{"formula": "4H-SiC", "sg": "P63mc", "case": "B–Be complex (B_C–Be_Si), 4H polytype, charge -2, spin 1/2, on the hexagonal site of Si and the quasi-cubic site of C, about Cs symmetry, nucleus: C with 4 Si at 1.87 to 1.91 Å, 3.07 Å from the atom with the most spin, mean of 2 alike", "xc": "HSE06", "¹³C hyperfine tensor eigenvalue with the smallest absolute value [MHz]": 12.3, "principal ¹³C hyperfine coupling constant of intermediate magnitude [MHz]": 12.5, "A(¹³C) principal value (largest in magnitude) [MHz]": 24.0, "core-polarization contribution to the ¹³C isotropic hyperfine coupling constant [MHz]": -3.98}
{"formula": "bare monoclinic-phase ZrO2 (-111) substrate", "case": "Cl atom (in Cl3Ge; bonded to Ge, and to Zr of the surface; one of 2 alike) of reacted GeCl4 (split into Cl3Ge (on O and Zr) and Cl (on Zr)), coverage 0.75 × 10¹⁴ cm⁻²", "xc": "HSE06 ΔSCF on r2SCAN+rVV10 geometries", "remark": "its lab check passed, but had no case like this; other products may be lower", "EB(Cl 2p3/2) (adsorbate-free surface E_vac = 0, calibrated to one experimental line) [eV]": 205.44}
{"formula": "α-cristobalite SiO2 cut along the (101) plane and hydroxylated to 4.9 Q³ Si–OH groups per nm²", "case": "etch step (*O)3SiF + HF(g) → (*O)2SiF2 + *OH (HF breaking the Si-O back bond; biaxially strained by -4%), computational cell spanning 1.50 nm² in the surface plane", "xc": "r2SCAN+rVV10", "remark": "charges from the smooth valence density", "Bader charge on the reacting O in the TS [e]": -1.57, "Bader charge on the reacting Si in the TS [e]": 3.27, "Bader charge on the reacting F in the TS [e]": -0.80, "Bader charge on the reacting H in the TS [e]": 0.70}
{"formula": "zinc blende GaP", "sg": "F-43m", "case": "Cd–N complex (Cd_Ga–N_P), charge -1, C3v symmetry, local vibrational mode: the highest of 2, 2-fold degenerate", "xc": "RPBE at r2SCAN's lattice", "ω_harm (64-site cell, 1 k-point) [cm-1]": 532}
{"formula": "amorphous In-Zn-O with In:Zn = 1:1", "case": "O atom (bonded to 1 In and 2 Zn; 3.08 Å from the defect) at an O vacancy (charge 0; the missing O was bonded to 1 In and 2 Zn; nearest metals Zn at 1.7 Å, In at 1.8 Å, Zn at 2.3 Å, Zn at 3.4 Å and Zn at 3.5 Å)", "xc": "r²SCAN", "remark": "not checked against measurements; a learned potential made the glass; the structure isn't a minimum in HSE06; with the core hole its sign may differ", "O 1s binding energy shift in the initial-state approximation, relative to the O mean in the pristine film [eV]": 0.05, "initial-state oxygen 1s core-electron binding energy minus that of the same atom without the defect [eV]": 0.09}
{"formula": "Ar at a Σ = 13 (431)[-111] symmetric tilt GB in body-centred cubic Mo", "case": "Γ = 1/1.01 atoms/nm²", "xc": "PBEsol", "remark": "only its sign in r2SCAN was checked against measurements", "change in ideal work of separation per segregant atom, Rice-Wang thermodynamic model, segregant remaining at its as-fractured site (negative if embrittling) [eV]": -4.94}
{"formula": "wurtzite ZnO", "sg": "P63mc", "case": "Li on Zn's site next to N on O's site, charge -1, spin 1/2, about C3v symmetry, nucleus: O with 4 Zn at 1.95 to 1.99 Å, 3.28 Å from the atom with the most spin, mean of 6 alike", "xc": "r2SCAN on HSE06 geometries", "remark": "in a test radical the isotropic part was over 25% off the all-electron value", "a_iso(¹⁷O) [MHz]": 2.28, "electron–nuclear dipolar coupling constant T for ¹⁷O (A∥ = A_iso + 2T) [MHz]": -0.17}
{"formula": "amorphous In-Zn oxide (In:Zn = 1:5)", "case": "O atom (neighbours Zn at 1.96 Å (which has 4 O), Zn at 2.01 Å (5 O), Zn at 2.06 Å (5 O), In at 2.11 Å (4 O); 2.49 Å from the defect) at interstitial H (charge -1; as H on metal; nearest metals Zn at 1.7 Å, In at 1.9 Å, Zn at 2.7 Å, Zn at 2.8 Å and Zn at 3.0 Å)", "xc": "LAK on r2SCAN geometries", "remark": "such values missed their lab check; a learned potential made the glass; usually not the lowest form at this charge; includes a lasting rearrangement of the glass", "nuclear quadrupole coupling constant C_Q of ¹⁷O [MHz]": 3.49, "EFG asymmetry parameter η": 0.69}
{"formula": "AlCl3* dissociation into AlCl2* and Cl* on Al-terminated Al3Ta(110) with 5.7 preadsorbed I atoms per nm²", "case": "1.4 nm² of surface per periodic cell", "xc": "harmonic transition-state theory on r2SCAN+rVV10//rev-vdW-DF2", "remark": "the same calculation in rev-vdW-DF2 missed its lab check on clean surfaces' barriers; any barrier to entering the layer is left out; may be too fast, as any rise to the separated fragments isn't counted", "decadic logarithm of the reactive sticking coefficient at 300 °C in the absence of blocking by the layer": -0.2}
{"formula": "H(ads) on CoSi(100) with Co/Si termination and 5.1 P(ads) per nm² already present", "case": "1.56 nm² of surface per periodic cell", "xc": "r2SCAN+rVV10//rev-vdW-DF2", "remark": "the same calculation in rev-vdW-DF2 missed its lab check on clean surfaces; the slab's lower magnetic state isn't used; the clean surface's cell may differ in width", "change in adsorption energy relative to the clean surface (positive = weaker binding) [eV]": 0.00}
{"formula": "reaction Zr(N(CH3)2)3(Cp)* → Zr(cyclo[CCHCHCHCH])(N(CH3)2)3* + H* on Al-terminated D023-ZrAl3(110)", "xc": "harmonic transition-state theory on RPBE//rev-vdW-DF2", "log10 of the reverse reaction rate per site in s⁻¹ at unit coverages and 300 °C": 3.2, "log10 γ at 300 °C, γ = reaction probability per gas-surface collision": -18.3}
{"formula": "HfSiO4", "sg": "I41/amd", "case": "La on Hf's site next to interstitial H, charge +1, spin 1/2, about C1 symmetry", "xc": "HSE06", "remark": "the defect's images may have set the spin's place", "total spin population on the H atoms [electrons]": 0.00, "total spin population on the Hf atoms [electrons]": -0.02, "total spin population on the La atoms [electrons]": 0.00, "total spin population on the O atoms [electrons]": 1.03, "total spin population on the Si atoms [electrons]": -0.01}
{"formula": "NbB2", "sg": "P6/mmm", "case": "migration of the Au interstitial", "xc": "RPBE on r2SCAN geometries", "remark": "not checked against measurements", "relative energy of the true interstitial configuration, referenced to the most stable configuration with the atom on a host site [eV]": 4.44}
{"formula": "TS2 structure for aqueous-phase Sc–N scission of Sc(OH)F(H2O)-NHSc(OH)2(H2O) (a molecular model of ScN) by the HF2⁻ anion", "case": "3 further explicit waters, etchant at 1 mol/L, a path on which the metal first binds the new group; at this point: Sc-F forms", "xc": "B3LYP-D4/C-PCM", "d(Sc–N) for the bond to the leaving group [angstrom]": 2.245, "imaginary frequency magnitude [cm-1]": 120, "length of the partially formed Sc-F bond [angstrom]": 2.677, "angle between the forming bond and the leaving-group bond [degrees]": 70}
{"formula": "wurtzite GaN", "sg": "P63mc", "case": "Mn on Ga's site next to interstitial Be, charge +1, Cs symmetry, local vibrational mode: the highest of 7", "xc": "PBEsol at r2SCAN's lattice", "harmonic vibrational frequency [cm-1]": 860}
{"formula": "bare TiN (100) substrate", "case": "surface Ti atom (bonded to 5 N, and to N of the adsorbate; 0.4 Å above the adsorbate-free surface's top heavy atom) beside intact adsorbed NH, coverage 0.86 × 10¹⁴ cm⁻²", "xc": "RPBE ΔSCF on r2SCAN+rVV10 geometries", "remark": "its lab check passed, but had no case like this; its calibration, in a metal, may not carry over; a bond of the surface opens", "Ti 2p3/2 core-level binding energy relative to EF (calibrated against one experimental peak) [eV]": 455.03}
{"formula": "Ga adatom on free-standing monolayer 2H-WS2", "xc": "dielectric-dependent range-separated hybrid r2SCAN", "remark": "depends on the cell's size; such values missed their lab check", "(-1/0) thermodynamic transition level above the valence band edge [eV]": 2.99, "(-1/0) thermodynamic transition level below the conduction band edge [eV]": -0.07, "absolute (0/-1) transition level (vacuum level = 0) [eV]": -3.44}
{"formula": "Hf_Si near the HfO2/Si(001) interface", "case": "1.3 Å into the Si from interface 2, the lower (001) face of Si against HfO2, at a site bonded to 4 Si", "xc": "HSE06", "remark": "one site in one model; includes a wider rearrangement of the stack", "effective correlation energy U_eff at charge state -1 [eV]": -0.10}
{"formula": "layered hexagonal (held flat) AlN with P on 2.08% of the anion sites", "case": "stress-free, Al48PN47 cell", "xc": "r2SCAN+rVV10", "V/N_cation [Å³]": 19.74, "c/a ratio": 1.264}
{"formula": "gaseous Sr(C5Me5)2", "case": "name: bis(pentamethylcyclopentadienyl)strontium", "xc": "G0W0@ωB97X-D3(BJ)//ωB97X-D3(BJ)", "remark": "not checked against measurements", "binding energy of occupied level 2, counted from the highest, with levels of like energy grouped [eV]": 7.3, "binding energy of occupied level 3, counted from the highest, with levels of like energy grouped [eV]": 10.7, "binding energy of occupied level 4, counted from the highest, with levels of like energy grouped [eV]": 11.1, "binding energy of occupied level 5, counted from the highest, with levels of like energy grouped [eV]": 11.2, "binding energy of occupied level 6, counted from the highest, with levels of like energy grouped [eV]": 12.0, "binding energy of occupied level 7, counted from the highest, with levels of like energy grouped [eV]": 13.0}
{"formula": "fluorinated α-Al2O3(0001), with 15.3 F per nm²", "case": "reaction Al* + 3 F* + N2H4(g) → Al vacancy + AlF3(N2H4)(g) at a top Al atom (originally bonded to 3 O and 3 F), 1.37 nm² cell", "xc": "RPBE//r2SCAN+rVV10", "remark": "not checked against measurements", "overall reaction energy, normalized per atom removed [eV]": 0.99}
{"formula": "Si/V(110) (single adatom)", "xc": "RPBE", "remark": "the same calculation in r2SCAN+rVV10 missed its lab check on barriers; the slab's magnetism may be an artefact", "lowest hopping diffusion barrier [eV]": 0.259}
{"formula": "interstitial Rh in OH-containing a-SiO2 at one OH group per six Si", "case": "in the -1 charge state, mean over the most stable site of each cell", "xc": "r²SCAN", "remark": "the glass is a bond-switching model", "atoms-in-molecules (AIM) charge on Rh [e]": -0.19, "total spin magnetic moment [μ_B]": 0.0}
{"formula": "an Al vacancy near the interface of pseudomorphic Al0.25Ga0.75N on GaN(0001)", "case": "1.0 Å into the Al0.25Ga0.75N from interface 2, the N face, (000-1), of GaN against Al0.25Ga0.75N, at a site bonded to 4 N", "xc": "HSE06", "remark": "one site in one model; a broken-symmetry spin state; this method missed its lab check", "effective correlation energy U_eff at charge state 0 [eV]": 0.69}